One impact of a neutral 25 eV Ar atom on p(2×2)-reconstructed Si(100) (initially bare, buckled dimers) after an uptake of 10.2 Cl atoms nm⁻² (incident along the normal, on a line that passes 1.55 Å from Cl 0.7 Å below the top and 1.81 Å from Cl 1.9 Å below the top, slab at 0 K) was studied in r2SCAN molecular dynamics (remark: not checked against measurements; one trajectory, not a mean), where its number of the slab's bonds left broken (between the atoms that remain, after relaxing) equals 1 and its number of new bonds in the slab (between the atoms that remain, after relaxing) equals 2.

Within r2SCAN molecular dynamics, one impact of a neutral 25 eV He atom on bare W(100) (incident along the normal, on a line that passes 1.18 Å from W at the top and 1.37 Å from W 1.5 Å below the top, slab at 0 K) (remark: not checked against measurements; one trajectory, not a mean) is found to have a N<sub>broken</sub> (slab bonds, final) of 0.00.

One impact of a neutral 6.8 eV Xe atom on uncovered Pt(111) substrate (45° off-normal incidence, aimed along a line 1.40 Å from one top-layer Pt atom and 1.12 Å from another, substrate temperature 0 K) was studied in r2SCAN molecular dynamics (remark: not checked against measurements; one trajectory, not a mean), where its N<sub>broken</sub> (slab bonds, final) equals 0.00.

One impact of a neutral 25 eV H atom on bare Cu(111) (incident along the normal, on a line that passes 0.71 Å from Cu at the top and 1.90 Å from Cu at the top, slab at 0 K) was studied in r2SCAN molecular dynamics (remark: not checked against measurements; the slab is thin for this impact; one trajectory, not a mean; leaves out the loss to the electrons, which may be larger), where its N<sub>broken</sub> (slab bonds, final) equals 0.00.